DFT results

Q: What does HSE06 ΔSCF on r²SCAN geometries give for an O atom (neighbours In at 2.08 Å (which has 5 O), In at 2.12 Å (5 O), In at 2.33 Å (6 O), In at 2.34 Å (6 O)) in a-InGaZnO4 (low density, 5.53 g/cc) (pristine, quenched model 1) (remark: not checked against measurements; a learned potential made the glass)?
A: The core-electron binding energy shift ΔCEBE of O 1s from the O mean in the defect-free film is 0.05 eV.

Q: What does r²SCAN ΔSCF on r²SCAN+rVV10 geometries give for an O atom (in O4Ru; bonded to Ru, and to Si of the surface) of reacted RuO4 (turned into CH3O4Ru (with CH3 from the slab, on Si)) on amorphous SiO2 with 4.1 Si-CH3 groups/nm² (adsorbate coverage of 0.69 per nm²) (remark: not checked against measurements; one small patch, and a learned potential made the glass; other products may be lower)?
A: The O 1s binding energy minus that of O bonded to Ru in gaseous RuO4 is -2.33 eV, the O 1s initial-state shift vs. Ru-bound O in RuO4(g) is -2.11 eV and the screening contribution to the O 1s binding energy shift with respect to O bound to Ru in gaseous RuO4 is -0.22 eV.